Computed values

Within r²SCAN, Hf4BN2 in #166 (face: (1 0 7)) is found to have a proportion of the equilibrium crystal habit covered by {107} faces of 90 %.